DFT results

When the gas-phase reaction Ru(C2H5)Cp(CO)2 + B(OH)(OSiH3)2 → Ru(OB(OSiH3)2)Cp(CO)2 + C2H6 (second reactant: a molecular model of boron's hydroxyl; surface modeled: silica) is calculated with PW6B95-D3(BJ)//ωB97X-D3(BJ) (remark: not checked against measurements), the ΔHr(T = 298 K) is -24.1 kJ mol⁻¹.

When the reaction ScCp2Cl* → ScCpCl* + (Cp)* on Al/Sc-terminated Al3Sc(111) is calculated with harmonic transition-state theory on r²SCAN+rVV10//rev-vdW-DF2 (remark: the same calculation in rev-vdW-DF2 missed its lab check on barriers; DFT didn't follow the whole path), the log10 kf(200 °C) in s⁻¹ is 10.0, the log10 kf(300 °C) in s⁻¹ is 10.4, the log10 kf(400 °C) in s⁻¹ is 10.7, the common logarithm of the rate constant of the back reaction in s⁻¹ per site, at 300 °C and unit coverages is 2.9 and the log10 of the reaction probability per gas-surface collision at 300 °C is 0.0.

When Al on Si's site next to a vacancy of N in Si2N2O (space group Cmc21) (charge 0) is calculated with r²SCAN, the mean Bader charge on 2 N atoms at 3.7 Å from the defect centre is -2.29 e.

When dissolved Zn in NiAl (space group Pm-3m) (rich limits set by the pure elements or spontaneous vacancies, ignoring other compounds) is calculated with PBEsol on r²SCAN geometries (remark: the same calculation in r2SCAN missed its lab check; this route is in doubt), the equilibrium Ea for Ni-vacancy-assisted diffusion from the ground-state site, Ni-rich is 5.74 eV, the Ni-rich equilibrium activation enthalpy of diffusion via V_Al, with its most stable site as the zero of energy is 2.87 eV, the Al-rich equilibrium activation enthalpy of diffusion via V_Ni, with its most stable site as the zero of energy is 2.65 eV and the equilibrium Ea for Al-vacancy-assisted diffusion from the ground-state site, Al-rich is 4.25 eV.

We ran transition-state theory on ωB97M-V//r²SCAN+rVV10 on the reaction Be (adatom) + Ga (top layer) → Be (top layer) + Ga (adatom) (an adatom's exchange into the top layer) on adsorbate-free GaN(112̄0) (A = 1.14 nm² per surface cell) (remark: not checked against measurements) and found that its log10 of the rate constant in s⁻¹ at 700 °C is 9.1, its log10 of the rate constant in s⁻¹ at 900 °C is 9.8 and its log10 of the rate constant in s⁻¹ at 1100 °C is 10.3.

When the surface reaction WF* + H* = W* + HF* on the (110) facet of W is calculated with rev-vdW-DF2 (remark: this method missed its lab check; probably too high; only an estimate, as no saddle converged), the activation barrier with respect to the separately adsorbed reactants is 2.37 eV.

We ran harmonic transition-state theory on optB88-vdW//rev-vdW-DF2 on loss of one H atom from adsorbed CH₃C(CH)CH₃ to the surface, forming CH₃C(C)CH₃* and H*, on Si-terminated TaSi₂(101̄2) (remark: the same calculation in rev-vdW-DF2 missed its lab check on barriers) and found that its log10 kf(200 °C) in s⁻¹ is 3.8, its log10 kf(300 °C) in s⁻¹ is 5.4, its log10 kf(400 °C) in s⁻¹ is 6.5 and its common logarithm of the rate constant of the back reaction in s⁻¹ per site, at 300 °C and unit coverages is 4.8.

When Pt2Si (space group I4/mmm) (0.2 at.% excess Si) is calculated with RPBE + dilute-defect thermodynamics (remark: the same calculation in r2SCAN missed its lab check on diffusion in compounds), the effective activation energy for Pt-vacancy-mediated diffusion in the basal plane at 300 °C (formation + migration) is 1.32 eV, the effective activation energy for divacancy-mediated diffusion in the basal plane at 300 °C (formation + migration) is 3.84 eV, the Q_eff (E_f + Em) for diffusion via Pt interstitials, ⊥ c, 300 °C is 4.20 eV and the Q_eff (E_f + Em) for diffusion via Si interstitials, ⊥ c, 300 °C is 2.17 eV.

When the reaction O-HfCl3* + H2O + H2O → O-HfCl2(OH)* + HCl + H2O (co-reactant's ligand exchange; following O-H* + HfCl4 → O-HfCl3* + HCl; the grafted Hf is bonded to one O and one OH of the surface) on SiO₂(101) surface (α-cristobalite) bearing 4.9 OH/nm² as single silanols (A = 1.63 nm² per surface cell) is calculated with r²SCAN+rVV10 (remark: the saddle may be that of another motion), the lower bound on ν‡ (imaginary mode, absolute value) is 39 cm^-1.

We ran r²SCAN+rVV10 on the reaction N-H* + Hf(NEtMe)4 → N-Hf(NEtMe)3* + HNEtMe (first ligand exchange) on β-Si₃N₄(0001) with mixed NH₂ (6.0 per nm²) and NH (6.0 per nm²) termination (A = 1.50 nm² per surface cell) and found that its zero-point energy correction to the activation energy from the adsorbed state is -0.08 eV, its ZPE contribution to the saddle-point energy relative to the separated reactants is -0.08 eV, its ΔE_ZPE of adsorption, prior to reaction is 0.01 eV and its ΔE_ZPE of the overall reaction, from separated reactants to separated products is 0.01 eV.

We ran optB88-vdW//rev-vdW-DF2 on the reaction Al(CH3CH(CH2)CH3)I* → AlI* + CH3CH(CH2)CH3* on Al-terminated θ-CuAl2(001) (remark: this method puts whole depositions too far uphill) and found that its energy change of the surface reaction, each species adsorbed on its own is 0.31 eV.

We ran transition-state theory on HSE06-D3(BJ)//r²SCAN+rVV10 on the reaction [C6H5N]H* + HfCl4 → [C6H5N]HfCl3* + HCl at a full inhibitor layer of aniline (bound by aniline + OH* → C6H6N* + H2O; 2.3 per nm²), less one molecule per cell, on hydroxylated (1̄11) surface of monoclinic ZrO₂, with 4.5 bridging OH groups per nm² (lateral cell area 1.33 nm², under 10 Pa of gas) (remark: not checked against measurements; a higher saddle may lie on the way; from a constrained structure, not a true saddle; with estimated vibrations) and found that its log10 k_fwd (k_fwd in s⁻¹, adsorbed reactant) at 250 °C is -2.1.

We ran B2GP-PLYP-D3(BJ)//ωB97X-D3(BJ) on the gas-phase dissociative electron attachment e⁻ + AlH2(OiPr) → AlH2 + OiPr⁻ (remark: not checked against measurements) and found that its minimum energy thermochemically required for the reaction at 0 K is 3.27 eV.

When butanal adsorbed on Si(100)-(2×1), with one H on each dimer atom (coverage 0.85 per nm², reacted: C4H9O (with H from the surface, on Si)) is calculated with rev-vdW-DF2//r²SCAN+rVV10 (remark: not checked against measurements; other products may be lower), the adsorption energy with surface reaction, referenced to the gas-phase molecule (exothermic negative) is -1.77 eV.

We ran rev-vdW-DF2 on CH₂* + O* → CH* + OH* on Ru(0001) and found that its r(C···H) of the scissile bond in the transition structure is 1.53 angstrom, its r(H···O) of the newly forming bond in the transition structure is 1.33 angstrom, its imaginary frequency of the transition state (magnitude, rigid slab) is 1510 cm^-1, its net Bader charge on the adsorbate in the activated complex is -1.12 e and its zero-point vibrational energy correction to the forward reaction barrier is -0.11 eV.

We ran HISS on a Si dangling bond bonded to two O atoms and one Si atom near the interface between SiO₂ and Si(001) in model 2 (0.9 Å into the amorphous SiO2 from interface 1, total charge 0, reaction: Si• + H2O → Si-OH + H) (remark: one path at one site in one model; the bonds that change differ from those named; not checked against measurements) and found that its barrier height for the reverse reaction is 0.85 eV.